Simulation summary

crystal & symmetry & case & functional & ¹⁴N Fermi contact hyperfine constant [MHz] & ¹⁴N dipolar HFCC A_dip (A∥ = A_iso + 2A_dip) [MHz] & ¹⁴N NQCC [MHz] & site spin magnetisation (Voronoi-cell integration) [electrons] & site-projected net spin of s character (PAW sphere) [electrons] & integrated p spin density inside the atomic PAW sphere [electrons] \\
\hline
wurtzite AlN & P63mc & Mg on Al's site next to a vacancy of N, charge -1, spin 1/2, about Cs symmetry, nucleus: N with 4 Al at 1.88 to 1.90 Å, 1.9 Å from the atom with the most spin & HSE06 & 25.6 & 2.34 & -0.07 & 0.053 & 0.008 & 0.029 \\